First-principles data

| Crystal | Space group | Theory | Remark | E_mix (ref. HgZnSSe and HgZnTeSe, both P3m1) [meV/atom] |
|---|---|---|---|---|
| Hg3Zn3Te2SSe3 | P31m | hybrid DFT (HSE06) | doubtful: it includes the strain energy of another functional's geometry | 0.301 |
| Hg3 S2 Se3 Te1 Zn3 | P31m, no. 157 | PBEsol+U | doubtful: it includes the strain energy of another functional's geometry | -0.180 |